PtCuRbSe3 (P21/m, No. 11) was studied in r2SCAN+rVV10, where its reflectance at 450 nm equals 29 %, its reflectance at 550 nm equals 36 %, its reflectance at 633 nm equals 41 % and its reflectance at 650 nm equals 40 %.